First-principles data

Within GW (G0W0@r2SCAN), AuCl3 [P21/c] (-1.5% uniaxial strain along [100]) is found to have a theoretical minimum direct energy gap of 3.652 eV. C₃H₃FN₂O₃ [P2₁/m, No. 11] was studied in rVV10, where its theoretical minimum direct energy gap equals 3.209 eV.